First-principles data

Q: What does r2SCAN shifted to the HSE06 gap give for the barium niobium molybdenum oxide Ba7Nb4MoO20 (P3m1, trigonal)?
A: The direct absorption edge (α = 1 μm⁻¹) is 4.71 eV, the computed energy difference ΔE (absorption onset minus band gap) is 0.67 eV, the direct absorption edge (α = 10 μm⁻¹) is 5.20 eV, the α at 589 nm (direct transitions only) is 0.00 per μm and the ideal solar cell efficiency η (thickness L = 0.5 μm, direct absorption) is 0.0 %.